DFT results

rhombohedral Cu2Ir3 [R-3m, no. 166] by r2SCAN meta-GGA -> a-axis length 2.690 Å, cell parameter along the c axis 32.11 Å, ρ_calc 17.42 g cm⁻³, average nearest-neighbor distance 2.633 Å
diamond cubic Si by r2SCAN meta-GGA -> a-axis length 5.440 Å, ρ_calc 2.318 g cm⁻³, average nearest-neighbor distance 2.356 Å [measured: a = 5.43 Å (298 K), density 2.33 g/cm³ (bulk)]
LaNiO3 [R-3c] by r2SCAN meta-GGA -> a-axis length 5.425 Å, cell parameter along the c axis 13.08 Å, ρ_calc 7.337 g cm⁻³, average nearest-neighbor distance 2.034 Å, shortest Ni–neighbor distance in the first coordination shell 1.923 Å, maximum distance from Ni to its first-shell neighbors 1.923 Å [measured: a = 5.452, c = 13.157 Å (rhombohedral perovskite), density 7.219 g/cm³ (rhombohedral)]
tetragonal Ga5RhU [P4/mmm, no. 123] by r2SCAN meta-GGA -> a-axis length 4.286 Å, cell parameter along the c axis 6.720 Å, ρ_calc 9.274 g cm⁻³, average nearest-neighbor distance 2.648 Å, shortest U–neighbor distance in the first coordination shell 2.940 Å, maximum distance from U to its first-shell neighbors 3.360 Å [measured: a = 4.299, c = 6.8 Å (HoGa5Co type)]
monoclinic Mg6STeSe4 [C2/m, no. 12] by r2SCAN meta-GGA -> a-axis length 6.749 Å, cell length b 11.69 Å, cell parameter along the c axis 6.731 Å, ρ_calc 4.116 g cm⁻³, average nearest-neighbor distance 2.670 Å, interaxial angle β in the conventional cell 109.3 deg
Sc5CuSe6S2 [R3m] by r2SCAN meta-GGA -> a-axis length 7.738 Å, cell parameter along the c axis 19.04 Å, ρ_calc 4.169 g cm⁻³, average nearest-neighbor distance 2.502 Å
C6H2B2Cl2Se4 [P-1], -3% biaxial strain in the (001) plane by r²SCAN+D3(BJ) -> a-axis length 3.981 Å, cell length b 7.087 Å, cell parameter along the c axis 10.77 Å, ρ_calc 2.689 g cm⁻³, average nearest-neighbor distance 1.528 Å, shortest Se–neighbor distance in the first coordination shell 1.894 Å
Mg2HgO3 [C2/m] by r2SCAN meta-GGA -> a-axis length 16.38 Å, cell length b 3.106 Å, cell parameter along the c axis 5.635 Å, ρ_calc 7.309 g cm⁻³, average nearest-neighbor distance 2.152 Å, interaxial angle β in the conventional cell 109.6 deg
orthorhombic ReMoTe4 [Pmmn, no. 59] by rev-vdW-DF2 -> a-axis length 3.423 Å, cell length b 14.48 Å, cell parameter along the c axis 6.199 Å, ρ_calc 8.564 g cm⁻³, average nearest-neighbor distance 2.701 Å
monoclinic V3CuO8 [C2/m, no. 12] by r2SCAN meta-GGA (remark: doubtful) -> a-axis length 8.232 Å, cell length b 5.544 Å, cell parameter along the c axis 6.360 Å, ρ_calc 3.949 g cm⁻³, average nearest-neighbor distance 1.733 Å, interaxial angle β in the conventional cell 93.72 deg
tetragonal TiLiLaO4 [P4/nmm, no. 129], at 9 GPa by r2SCAN meta-GGA -> a-axis length 3.675 Å, cell parameter along the c axis 12.36 Å, ρ_calc 5.129 g cm⁻³, average nearest-neighbor distance 1.963 Å, mean first-shell distance ⟨R⟩ for the Li site 1.791 Å [measured: TiLiLaO4 (Ruddlesden-Popper type, P4/nmm) at ambient pressure: a = 3.772, c = 12.083 Å]
cubic Ni2HgO4 [Fd-3m, no. 227] by PBE+U -> a-axis length 8.723 Å